crystal, theory, Hirshfeld charge on the Si in the product [e], Hirshfeld charge on the Ge in the product [e]
insertion reaction SiHCl₃ + GeH₂ → GeH₂ClSiHCl₂ in the gas phase, ωB97X-D3(BJ), 0.27, 0.25
insertion reaction SiBr₄ + GeH₂ → GeH₂BrSiBr₃ in the gas phase, ωB97X-D3(BJ), 0.19, 0.22